Simulation summary

| Compound | Symmetry | System | measured | Method | Result |
|---|---|---|---|---|---|
| WNF3 | Cmc21 | no spin | - | r2SCAN+U+rVV10 | crystallographic density D_x 6.50 g/cc |
| PdCuAuZn | P4/nmm | - | - | r2SCAN | crystallographic density D_x 12.56 g/cc; ΔE vs. competing phases 31 meV/atom; cohesive energy 3.50 eV atom⁻¹; total density of states (TDOS) at E_F 0.26 per eV per atom |
| Gd2Fe2SiC | Immm | - | - | r2SCAN | crystallographic density D_x 7.32 g/cc; ΔE vs. competing phases 63 meV/atom; cohesive energy 5.29 eV atom⁻¹; total density of states (TDOS) at E_F 0.59 per eV per atom |
| Cs2GeP2 | Ibam | - | - | r2SCAN | crystallographic density D_x 3.84 g/cc; ΔE vs. competing phases -22 meV/atom; cohesive energy 2.92 eV atom⁻¹ |
| ScPtAl | Pnma | - | - | PBE | crystallographic density D_x 8.33 g/cc; ΔE vs. competing phases -91 meV/atom; cohesive energy 5.51 eV atom⁻¹; total density of states (TDOS) at E_F 0.50 per eV per atom |
| CsTiTaO5 | C2/m | - | - | r2SCAN | crystallographic density D_x 5.84 g/cc; cohesive energy 6.49 eV atom⁻¹ |
| Li2WO4·H2O | P21 | - | - | r2SCAN+rVV10 | crystallographic density D_x 3.92 g/cc; ΔE vs. competing phases 30 meV/atom; cohesive energy 5.04 eV atom⁻¹ |
| BaPt3H6 | P6/mmm | - | - | r2SCAN | crystallographic density D_x 8.87 g/cc; cohesive energy 3.57 eV atom⁻¹; total density of states (TDOS) at E_F 0.063 per eV per atom |
| Mn3InO4 | P-43m | - | - | r2SCAN | crystallographic density D_x 5.13 g/cc; ΔE vs. competing phases 152 meV/atom; cohesive energy 4.60 eV atom⁻¹; total density of states (TDOS) at E_F 0.16 per eV per atom |
| AgNO3 | P21/m | - | AgNO3 (Pbca): density = 4.35 g/cm³ (298 K) | r2SCAN | crystallographic density D_x 4.38 g/cc; ΔE vs. competing phases 12 meV/atom; cohesive energy 3.52 eV atom⁻¹ |
| Hf6PtAl2 | P-62m | - | - | r2SCAN | crystallographic density D_x 12.09 g/cc; ΔE vs. competing phases -7 meV/atom; cohesive energy 6.19 eV atom⁻¹; total density of states (TDOS) at E_F 0.70 per eV per atom |
| FrCsSe2 | P63/mmc | - | - | r2SCAN | crystallographic density D_x 4.73 g/cc; ΔE vs. competing phases -2 meV/atom |
| RbK2YV2O8 | P-3m1 | - | - | r2SCAN | crystallographic density D_x 3.44 g/cc; ΔE vs. competing phases -6 meV/atom; cohesive energy 5.57 eV atom⁻¹ |
| Sr2CrSbO6 | R-3 | - | - | r2SCAN | crystallographic density D_x 6.04 g/cc; cohesive energy 5.23 eV atom⁻¹ |
| Mg2TcH7 | C2/c | - | - | r2SCAN | crystallographic density D_x 3.09 g/cc; ΔE vs. competing phases -22 meV/atom; cohesive energy 2.88 eV atom⁻¹ |
| HgCl | P62 | - | Hg2Cl2 (I4/mmm): cohesive energy = 631.21 kJ/mol (298 K); HgCl (calomel, I4/mmm): density = 7.166 g/cm³ (298 K, X-ray cell volume) | r2SCAN+rVV10 | crystallographic density D_x 7.32 g/cc; cohesive energy 1.74 eV atom⁻¹ |